First-principles data

Task: estimate the rev-vdW-DF2 result for the band of the O-H stretch of hydrogen-bonded OH bonded to La and Si (the higher in wavenumber of 2 such; one mode per cell) at the reacting site before the step La-O-H* + Hf(NMe2)4 → La-O-Hf(NMe2)3* + HNMe2 (earlier: LaCp3 binds at O-H and loses Cp as CpH, then H2O replaces the grafted group's Cp with OH, releasing CpH (twice)) on (101)-oriented alpha-cristobalite SiO$_{2}$ with 4.9 Q3 Si-OH surface sites per nm² (1.6 nm² surface cell) (remark: other bonds also changed, which the equation doesn't show).
Answer: bond length averaged over the stretching bonds 1.003 Å